Calculations on MoRu intermetallic [#164] with r2SCAN yield a volume of 14.7 Å³/atom.